Computed values

Compound & Space group & Case & Theory & Result \\
\hline
Ga$_4$PdSc$_5$ & P4/mmm & - & HSE06 & elastic stiffness coefficient c$_{33}$ 108.7 GPa; elastic stiffness coefficient c$_{44}$ 67.71 GPa; Poisson's ratio (Voigt–Reuss–Hill average) 0.310; aggregate compressional wave velocity V$_P$ 5.023 km/s; v$_t$ (polycrystal) 2.636 km/s; Debye temperature from elastic constants 330.9 K \\
In$_4$AgPt$_2$ & R$\bar{3}$m & - & r2SCAN & elastic stiffness coefficient c$_{33}$ 146.2 GPa; elastic stiffness coefficient c$_{44}$ 27.39 GPa; Poisson's ratio (Voigt–Reuss–Hill average) 0.380; aggregate compressional wave velocity V$_P$ 3.326 km/s; v$_t$ (polycrystal) 1.465 km/s; Debye temperature from elastic constants 175.7 K \\
SiSeS & P$\bar{4}$m2 & on the lattice of GeSeS & rev-vdW-DF2 & elastic stiffness coefficient c$_{33}$ 22.54 GPa; Poisson's ratio (Voigt–Reuss–Hill average) 0.207 \\
Au$_6$TaSb & P4/mmm & on the lattice of TaPd6Sb & r2SCAN & elastic stiffness coefficient c$_{33}$ 332.4 GPa; elastic stiffness coefficient c$_{44}$ 33.68 GPa; Poisson's ratio (Voigt–Reuss–Hill average) 0.451; aggregate compressional wave velocity V$_P$ 4.278 km/s; v$_t$ (polycrystal) 1.282 km/s; Debye temperature from elastic constants 173.3 K \\